Computed values

MoSi2 (I4/mmm), C11b structure, in shear on (010) along [100], other stresses relaxed | r²SCAN (remark: past the first instability in r2SCAN) | true shear stress (at 17.5% shear strain) 29.7 GPa | true shear stress (at 21% shear strain) 32.7 GPa | true shear stress (at 24.5% shear strain) 34.5 GPa | true shear stress (at 28% shear strain) 35.2 GPa | true shear stress (at 31.5% shear strain) 34.7 GPa | true shear stress (at 35% shear strain) 30.8 GPa
InP (F-43m), ordered alloy with Ga substituting for 1 of 8 In atoms, cell formula In7GaP8, SG F-43m, charge 0, shear plane (111), shear direction [11-2], other σ_ij = 0 | RPBE | true shear stress (at 21% shear strain) 3.69 GPa | true shear stress (at 24.5% shear strain) 3.99 GPa | true shear stress (at 28% shear strain) 4.24 GPa | true shear stress (at 31.5% shear strain) 4.43 GPa | true shear stress (at 35% shear strain) 4.55 GPa | true shear stress (at 38.5% shear strain) 4.55 GPa
cubic Ge (Fd-3m), sheared along [11-2] on the (111) plane with hydrostatic pressure held at 4 GPa, remaining stresses relaxed, stress and strain referenced to the hydrostatically compressed crystal | r²SCAN | true shear stress (at 1.4% shear strain) 0.68 GPa | true shear stress (at 3.5% shear strain) 1.63 GPa | true shear stress (at 7% shear strain) 3.05 GPa | true shear stress (at 10.5% shear strain) 4.17 GPa | true shear stress (at 14% shear strain) 5.01 GPa | true shear stress (at 17.5% shear strain) 5.54 GPa
cubic Ag (Fm-3m), shear plane (110), shear direction [1-10], remaining stresses zero | r²SCAN (remark: so low a stress is rough, and there may be a later peak) | true shear stress (at 17.5% shear strain) 1.33 GPa | true shear stress (at 21% shear strain) 1.16 GPa
Si (Fd-3m), ordered alloy with As on 1 of 16 Si sites, neutral Si15As cell of symmetry F-43m, in shear on (111) along [11-2], other stresses relaxed | GGA-PBEsol | true shear stress (at 21% shear strain) 5.35 GPa | true shear stress (at 24.5% shear strain) 5.72 GPa | true shear stress (at 28% shear strain) 5.85 GPa | true shear stress (at 31.5% shear strain) 5.97 GPa | true shear stress (at 35% shear strain) 5.91 GPa | true shear stress (at 38.5% shear strain) 5.60 GPa
hexagonal ZnO (P6_3mc), wurtzite phase, under pure shear stress on the (10-10) plane in the [0001] direction | r²SCAN | true shear stress (at 1.4% shear strain) 0.55 GPa | true shear stress (at 3.5% shear strain) 1.35 GPa | true shear stress (at 7% shear strain) 2.67 GPa | true shear stress (at 10.5% shear strain) 4.00 GPa | true shear stress (at 14% shear strain) 5.33 GPa | true shear stress (at 17.5% shear strain) 6.68 GPa
cubic Ta (Im-3m), relaxed shear on the (112) plane in the [-1-11] direction at a fixed hydrostatic pressure of −2 GPa, stress and strain measured from equilibrium at that pressure | r²SCAN (remark: past the first instability in r2SCAN) | true shear stress (at 17.5% shear strain) 5.94 GPa | true shear stress (at 19% shear strain) 5.97 GPa | true shear stress (at 21% shear strain) 5.91 GPa | true shear stress (at 24.5% shear strain) 5.31 GPa
cubic BN (F-43m), shear plane (111), shear direction [-1-12], remaining stresses zero | GGA-PBEsol | true shear stress (at 21% shear strain) 79.7 GPa | true shear stress (at 24.5% shear strain) 89.6 GPa | true shear stress (at 25.8% shear strain) 91.6 GPa | true shear stress (at 26.2% shear strain) 91.8 GPa | true shear stress (at 27.1% shear strain) 89.3 GPa
ZrN (Fm-3m), in shear on (111) along [11-2], other stresses relaxed | RPBE (remark: past the first instability in r2SCAN) | true shear stress (at 49% shear strain) 34.8 GPa
GaAs (F-43m), ordered alloy with Sb substituting for 1 of 8 As atoms, cell formula Ga8As7Sb, SG F-43m, charge 0, shear plane (111), shear direction [11-2], other σ_ij = 0 | GGA-PBEsol | true shear stress (at 21% shear strain) 4.37 GPa | true shear stress (at 24.5% shear strain) 4.53 GPa | true shear stress (at 28% shear strain) 4.49 GPa | true shear stress (at 31.5% shear strain) 4.39 GPa
AlN (P63mc), wurtzite structure, under a constant hydrostatic tension of 2 GPa, in shear on (0001) along [1-100], other stresses relaxed, stress and strain counted from the hydrostatic state | GGA-PBEsol | true shear stress (at 21% shear strain) 17.5 GPa | true shear stress (at 24.5% shear strain) 18.6 GPa | true shear stress (at 28% shear strain) 19.2 GPa | true shear stress (at 31.5% shear strain) 18.9 GPa | true shear stress (at 35% shear strain) 16.8 GPa
cubic C (Fd-3m), shear plane (001), shear direction [100], remaining stresses zero | GGA-PBEsol (remark: past the first instability in r2SCAN) | true shear stress (at 31.5% shear strain) 134.3 GPa | true shear stress (at 35% shear strain) 136.7 GPa | true shear stress (at 38.5% shear strain) 135.7 GPa | true shear stress (at 42% shear strain) 129.1 GPa
Cu (Fm-3m), under a constant hydrostatic tension of 2 GPa, in shear on (111) along [11-2], other stresses relaxed, stress and strain counted from the hydrostatic state | r²SCAN | true shear stress (at 1.4% shear strain) 0.47 GPa | true shear stress (at 3.5% shear strain) 1.07 GPa | true shear stress (at 7% shear strain) 1.80 GPa | true shear stress (at 10.5% shear strain) 2.19 GPa | true shear stress (at 11.4% shear strain) 2.24 GPa | true shear stress (at 12.2% shear strain) 2.26 GPa
cubic RuAl (Pm-3m), shear plane (123), shear direction [-1-11], remaining stresses zero | RPBE (remark: past the first instability in r2SCAN) | true shear stress (at 21% shear strain) 14.6 GPa | true shear stress (at 22.9% shear strain) 15.0 GPa | true shear stress (at 24.5% shear strain) 14.7 GPa | true shear stress (at 25.4% shear strain) 14.3 GPa | true shear stress (at 26.2% shear strain) 13.8 GPa | true shear stress (at 28% shear strain) 12.8 GPa
hexagonal Si3N4 (P6_3/m), structure type β-Si3N4, shear loading on (10-10) parallel to [-12-10], other σ_ij = 0 | r²SCAN (remark: past the peak, where the crystal may have given way) | true shear stress (at 27.1% shear strain) 23.1 GPa
SrTiO3 (Pm-3m), cubic perovskite structure, in shear on (110) along [1-10], other stresses relaxed | r²SCAN (remark: in r2SCAN the structure is unstable, or nearly so, even before it's strained) | true shear stress (at 1.4% shear strain) 1.70 GPa | true shear stress (at 3.5% shear strain) 4.23 GPa | true shear stress (at 7% shear strain) 8.31 GPa | true shear stress (at 10.5% shear strain) 12.1 GPa | true shear stress (at 14% shear strain) 15.4 GPa | true shear stress (at 17.5% shear strain) 18.2 GPa